Simulation summary

Task: estimate the PBEsol result for the band of the Si-O stretch of OH bonded to Si (mixed with the bend of OH bonded to Si; motion of the slab's own bonds; 5 modes per cell) at the reacting site before the step O-H* + RuCp2 → O-Ru(C5H5)* + CpH on alpha-cristobalite SiO2 (101) surface carrying 4.9 × 10¹⁴ single silanols/cm² (cell area 1.6 nm²) (remark: not checked against measurements; rough, from few k-points).
Answer: total in-plane IR intensity per cell (both components added) 610 km/mol

Task: estimate the PBEsol result for the band of the symmetric Mo-O stretch of O bonded to Mo (one mode per cell) at the reacting site after the step Si-H* + MoO2Cl2 → Si-MoO2Cl* + HCl on Si(110):H with one H on every atop site (cell area 1.3 nm²) (remark: not checked against measurements; another conformer than in r2SCAN+rVV10; a dipole slope is far from the other methods'; the product may have lower forms; rough, from few k-points).
Answer: total in-plane IR intensity per cell (both components added) 220 km/mol

Task: estimate the rev-vdW-DF2 result for the band of the O-H stretch of OH bonded to Ga and In (one mode per cell) at the reacting site after the step O-SiH2(NEt2)* + H2O → O-SiH2(OH)* + HNEt2 (earlier: SiH2(NEt2)2 binds at O-H and loses NEt2 as HNEt2) on a-InGaZnO4 (6.9 OH/nm²) (cell area 1.2 nm²) (remark: not checked against measurements; one small patch, and a learned potential made the glass; the product may have lower forms).
Answer: infrared band strength per cell for out-of-plane polarisation 28 km/mol

Q: What does rev-vdW-DF2 give for the band of the symmetric Si-N stretch of N bonded to Hf and two Si (mixed with the Si-N stretch of NH bonded to Hf and Si; one mode per cell) at the reacting site after the step N-H* + N-Hf(NH2)3* → (N)2Hf(NH2)2* + NH3 (earlier: HfCl4 binds at N-H and loses Cl as HCl, then NH3 replaces the grafted group's Cl with NH2, releasing HCl (three times)) on β-Si3N4(0001) (NH2: 6.0 nm⁻², NH: 6.0 nm⁻²) (cell area 1.5 nm²) (remark: not checked against measurements; the product may have lower forms)?
A: The infrared band strength per cell for out-of-plane polarisation is 3.8 km/mol.